First-principles data

r2SCAN gives the (100) face of Rh2Pt5 intermetallic in C2/m (8.6 Å thick film) a vacuum work function of 5.00 eV.
OFR2 predicts that I substituting for Se (site 2 of 4) in Ta3RuSe8 in Cm (1 in 16) (remark: doubtful: it includes the strain energy of another functional's geometry) has a substitution energy E_sub of 0.17 eV.